Computed values

Within PBEsol, NiMn₂S₂Se (#156) (+2% (112̄0) biaxial strain, out-of-plane dimension fixed) (remark: doubtful) is found to have a density of states within about 0.2 eV of the Fermi level of 0.478 states/eV per atom, a spin polarisation near the Fermi level of 31.91 %, a largest spin moment on one atom of 3.853 μB, an energy relative to the unstrained cell of 6.317 meV/atom and a mean in-plane stress, positive in tension of 3.518 GPa.

Within GW (G0W0 from PBE), Li5PS4Cl2 (Amm2) (-1.5% uniaxial strain along [010]) is found to have a theoretical band gap of 4.6 eV.

Within HSE06@PBE, LuRbS₂ (#166) (at the lattice parameters of CsLuS₂) is found to have a theoretical smallest direct gap of 3.582 eV.

Within LDA, PtHfS₂Te₂ (#6) (biaxially strained by +2% in the (001) plane) is found to have a theoretical band gap of 0.0 eV.

ScLa (#123) was studied in PET-OMat-S (machine-learned potential), where its volume equals 31 Å³ per atom.

Within r2SCAN+D3(BJ), TiZr₂HfSe₈ (#10) (biaxially strained by +1% in the (100) plane) is found to have a longest distance from Zr to its first shell of neighbours of 2.705 Å and a strain normal to the (100) plane of -0.483 %.

mitrofanovite Pt₃Te₄ (biaxially strained by +3% in the (0001) plane) was studied in PBE+D3(BJ), where its density of states within about 0.2 eV of the Fermi level equals 0.353 states/eV per atom, its energy relative to the unstrained cell equals 21.73 meV/atom and its mean in-plane stress, positive in tension equals 5.044 GPa.

Within LDA, Nb₂TaC₃ (#164) (ε_[0001] = +3.6%, uniaxial) is found to have a density of states within about 0.2 eV of the Fermi level of 0.351 states/eV per atom.

Within LAK, PdCa₄O₆ (#167) (-3.6% (0001) biaxial strain, out-of-plane dimension fixed) is found to have a hole mass (harmonic mean over directions) of 1.913 m_e, an energy relative to the unstrained cell of 31.07 meV/atom and a mean in-plane stress, positive in tension of -11.64 GPa.

PbSnO₃ (#38) was studied in LDA, where its lattice constant a equals 4.024 Å, its lattice constant b equals 5.719 Å, its lattice constant c equals 5.763 Å, its density equals 9.362 g/cm³, its mean distance to the nearest neighbour equals 2.077 Å and its shortest distance from O to its first shell of neighbours equals 1.997 Å. In the lab, PbSnO3 (phase not stated) shows a density of 8.1 g/cm³.

Within PBE, Ti₃SrBa₂O₉ (#156) is found to have an energy of formation of -3.1 eV per atom.

GeSi7 (Pm) was studied in PET-OMAD-S (machine-learned potential), where its elastic Debye temperature equals 506.7 K.

CsAu3Se2 (P-3m1) was studied in PBE, where its elastic constant C33 equals 7.37 GPa, its elastic constant C44 equals 4.69 GPa, its Poisson's ratio (Hill average) equals 0.323, its longitudinal speed of sound in a polycrystal equals 1.235 km/s, its transverse speed of sound in a polycrystal equals 0.631 km/s and its elastic Debye temperature equals 64.61 K.

Within WC, EuGe2-type SrGe₂ is found to have an energy of formation of -0.6 eV per atom.

Mo₆TaTi (#123) (P = 6 GPa) was studied in EAM (force field), where its volume equals 16 Å³ per atom.

Ru3NiSi4 (R3) (on the lattice of Co3NiSi4) was studied in LAK, where its density of states within about 0.2 eV of the Fermi level equals 0.535 states/eV per atom.

Within PBE, Heusler MnCo2Si (Fm-3m) is found to have a density of states within about 0.2 eV of the Fermi level of 0.316 states/eV per atom, a mean Fermi velocity of 4.998 10⁵ m/s, a spin polarisation near the Fermi level of 99.86 % and a largest spin moment on one atom of 2.906 μB. When MnCo2Si (Fm-3m) is measured, the ordered moment is 3.57 μB (Heusler, for Mn).

Al4P2AsSb (Pmm2) was studied in PBEsol, where its lowest optical phonon at the zone centre (negative if imaginary) equals 67.16 cm⁻¹.

CuIrMoW (#25) was studied in RPBE, where its density of states within about 0.2 eV of the Fermi level equals 0.659 states/eV per atom and its mean Fermi velocity equals 4.141 10⁵ m/s.

Ba2HfTiO6 (Pmm2) was studied in PBEsol, where its theoretical band gap equals 2.3 eV. As measured, BaHf0.5Ti0.5O3 (alloy, amorphous) has an optical gap of 4.6 eV (film, spectroscopic ellipsometry).

Hg₆SeTe₅ (#65) (at the lattice parameters of Cd₆SeTe₅) was studied in r2SCAN, where its theoretical band gap equals 0.0 eV.

AlScO₃ (#8) was studied in PBEsol, where its mean electron mass equals 0.70 electron masses.

tetragonal InLiO₂ (biaxially strained by -2.4% in the (001) plane) was studied in PBEsol, where its theoretical smallest direct gap equals 2.573 eV.

Sn₅Pb₅S₆Te₄ (#8) (+2.4% (100) biaxial strain, out-of-plane dimension fixed) was studied in PBE, where its energy relative to the unstrained cell equals 8.601 meV/atom and its mean in-plane stress, positive in tension equals 1.739 GPa.